aqueous-phase [Ru(NH3)4(OH)(H2O)]+, geometry: octahedral, multiplicity: 1
functional: ωB97M-V/SMD//B3LYP-D4 with no outer waters
HOMO eigenvalue: -7.167 eV
E_LUMO (possibly a diffuse state): 0.684 eV
implicit-solvent free energy of solvation: -301.1 kJ mol⁻¹
total dipole moment (COM origin): 10.04 D

bare Rh(111) surface, ordered monolayer of the thiol C4H10S (R-SH → RS* + ½ H2, R = butyl), 1-molecule cell, 5.36 molecules/nm²
functional: rev-vdW-DF2
number of gauche defects in the tails: 0 per cell
avg. no. of bonds to substrate: 3 per molecule
bond length ⟨r(S_mol–Rh_surf)⟩: 2.46 Å

amorphous SiO2 with 4.1 OH per nm², reaction [C7H17NO2Si]H* + MoCl5 → [C7H17NO2Si]MoCl4* + HCl at a full inhibitor layer of (3-aminopropyl)triethoxysilane (bound by APTES + H* → SiC7H18NO2* + C2H6O; 1.4 per nm²), less one molecule per cell,, 1.45 nm² cell
functional: rev-vdW-DF2//r²SCAN+rVV10
remark: not checked against measurements; one patch of a glass that a learned potential made; the separated products may be too high; the slab has a lower form
reaction energy to the fully separated products, referenced to the separated reactants: 0.04 eV

Sr-doped wurtzite Zn0.67Mg0.33O with Sr on 8.33% of cation sites, zero stress, one Zn28Mg16Sr4O48 special quasirandom structure (SQS)
functional: r²SCAN
remark: not checked against measurements
static dielectric tensor component ε_11 = ε_22 at constant strain (3 ∥ c): 7.68
ε_zz (static, z ∥ c) at constant strain: 8.93

cubic C in #227, C vacancy complexed with the H interstitial, charge -1, spin 1, about C3v symmetry, nucleus: C with 1 H at 1.07 Å and 3 C at 1.51 Å, 2.73 Å from the atom with the most spin
functional: r²SCAN on HSE06 geometries
∫(ρ↑ − ρ↓) dV over the atom's Voronoi cell: -0.006 electrons

the gas-phase reaction MoCpH(CO)3 + NH3 → MoCp(NH2)(CO)3 + H2
functional: PBE0-D3(BJ)
remark: not checked against measurements
ΔH(298 K) of reaction: 95.8 kJ mol⁻¹
ΔS_rxn at 298 K and 1 bar: -42 J/(mol K)

layered hexagonal (held flat) AlN with Sc on 50% of the cation sites, clamped to the wurtzite phase's (0001) plane at +2% biaxial strain, one quasi-random Al24Sc24N48 cell
functional: r²SCAN+rVV10
cell volume divided by the number of cation sites: 22.64 Å³
ratio of lattice constants c/a: 1.271
(σ_xx + σ_yy)/2 with z along the plane normal, tensile positive: -5.3 GPa

m-ZrO2, O interstitial, charge -1, spin 1/2, about C1 symmetry, nucleus: Zr with 8 O at 2.06 to 2.37 Å, 2.36 Å from the atom with the most spin
functional: HSE06
remark: this charge is never the stable one
quadrupole interaction constant eQV_zz/h for zirconium-91: -34.0 MHz
asymmetry parameter η: 0.79
∫(ρ↑ − ρ↓) dV over the atom's Voronoi cell: -0.004 electrons
l = 0 projected spin population in the atom's PAW sphere: -0.001 electrons
d-projected spin magnetization within the atom's PAW sphere: -0.004 electrons

polar o-phase (Pca21) HfO2 (001) film with 6 layers of metal ions and vacuum on both sides, 1 O²⁻ relocated to the positive face from the negative face for every 52 Å², 1 by 2 surface cell, polar direction parallel to c
functional: r²SCAN+rVV10
remark: not checked against measurements
mean bond length in cation plane 1 from the P+ surface: 2.031 Å
mean bond length in cation plane 2 from the P+ surface: 2.123 Å
mean bond length in cation plane 3 from the P+ surface: 2.138 Å
mean bond length in cation plane 4 from the P+ surface: 2.129 Å
mean bond length in cation plane 5 from the P+ surface: 2.123 Å
mean bond length in cation plane 6 from the P+ surface: 2.038 Å

one H2O molecule incorporated in a-In2O3 (intact or as two OH groups), at a site beside a void where it rests at charge 0 as two hydroxyls, with O bonded to In at 2.19 Å, In at 2.20 Å, In at 2.62 Å, and O bonded to In at 2.21 Å, In at 2.23 Å
functional: DD-PBE0
remark: a learned potential made the glass; not checked against measurements, and a related check on crystals missed; one site in one model
reaction energy for dissociation of the molecule into two hydroxyls: -0.37 eV

the reaction cyclo[C(CH2CH3)(O)CHCHCHCHCH]* → cyclo[C(CH2CH3)(O)CCHCHCHCH]* + H* on Mo(321)
functional: rev-vdW-DF2
remark: not checked against measurements
surface reaction energy ΔE, each adsorbate in its own cell: -0.31 eV

*SiBrCH3 → *CH3 + *SiBr on the Si-terminated (10-12) facet of NbSi2
functional: rev-vdW-DF2
C-Si bond length in the transition state (breaking bond): 2.23 Å
transition-state imaginary-mode wavenumber with immobile slab atoms, sign dropped: 246 1/cm
net atomic Bader charges summed over the adsorbate in the transition state: -0.38 e
change in forward activation energy on including zero-point energy: -0.04 eV